DFT results

Al4Zn2Ag5 [C2/m] | r2SCAN | nearest neighbours (Ag–Al) 2.67 Å | nearest neighbours (Ag–Zn) 2.71 Å
Pd2ZrHf3 [P4mm] | r2SCAN | nearest neighbours (Hf–Pd) 2.86 Å | nearest neighbours (Zr–Pd) 2.93 Å
La5Ni2Au5 [C2/m] | r2SCAN | nearest neighbours (Ni–Au) 2.60 Å | nearest neighbours (La–Ni) 2.92 Å | nearest neighbours (La–Au) 3.07 Å | nearest neighbours (Au–Au) 3.13 Å
Rh2Pt2Cu [C2/m] | r2SCAN | nearest neighbours (Rh–Cu) 2.65 Å | nearest neighbours (Pt–Pt) 2.68 Å